- ordered SnS₁.₂₅Se₀.₇₅ [No. 156], (0001) biaxial strain, ε = +0.8%: PBE+D3(BJ) (remark: doubtful) mh* (harmonic average over directions) 0.653 mₑ
- Pb₆SeTe₅ [No. 164], uniaxially strained by +2% along [112̄0]: LAK mh* (harmonic average over directions) 0.136 mₑ
- GeO₈Si₂Zr [No. 5]: PBEsol (remark: doubtful) mh* (harmonic average over directions) 3.323 mₑ
- ordered HfSn₀.₅Si₀.₅O₄ [No. 119]: LDA (remark: doubtful) mh* (harmonic average over directions) 4.180 mₑ